DFT results

Formula, Symmetry, Theory, Optical dielectric constant ε_∞ with the gap opened to match HSE06, Static relative permittivity ε_r with the bandgap opened to match HSE06
cubic CdZn3S4, P-43m, "PBEsol, with the gap widened to HSE06's", 5.2, 8.6